First-principles data

Compound & Space group & System & Method & Remark & Gallium-69 contact hyperfine constant [MHz] & Dipolar hyperfine coupling T(⁶⁹Ga) (A∥ = A$_{iso}$ + 2T) [MHz] \\
\hline
wurtzite gallium nitride & - & pair made of F incorporated on the N sublattice and a Ga vacancy defect, charge +2, spin 3/2, about Cs symmetry, nucleus: Ga with 4 N at 1.93 to 1.94 Å, 1.94 Å from the atom with the most spin, mean of 2 alike & r2SCAN on HSE06 geometries & a state with opposed spins is lower; the ground state is unsure; the isotropic part lacks core polarization; in a test radical the isotropic part was over 25% off the all-electron value & -35.3 & 1.13 \\
zinc-blende gallium phosphide & - & P vacancy defect, charge 0, spin 1/2, about Cs symmetry, nucleus: Ga with 3 P at 2.39 to 2.49 Å, 3.59 Å from the atom with the most spin & DD-PBE0 on HSE06 geometries & this charge is never the stable one; rough, as it's sensitive to the k-mesh; the isotropic part lacks core polarization & 281 & 13.2 \\
InGaZnO4 & P2/m & Mn on Ga's site, Ga and Zn ordered in rows, charge +2, spin 1, about Cs symmetry, nucleus: Ga with 5 O at 1.85 to 2.09 Å, 3.35 Å from the atom with the most spin, mean of 2 alike & PBEsol on HSE06 geometries & the isotropic part lacks core polarization & 8.62 & 0.49 \\
β-gallium oxide & - & As incorporated on the O sublattice, charge 0, spin 1/2, on the O site with 3 Ga at a mean 1.91 Å, about Cs symmetry, nucleus: Ga with 6 O at 1.94 to 2.09 Å, 4.46 Å from the atom with the most spin, mean of 2 alike & r2SCAN on HSE06 geometries & this charge is never the stable one; the isotropic part lacks core polarization; in a test radical the isotropic part was over 25% off the all-electron value & 29.1 & 2.30 \\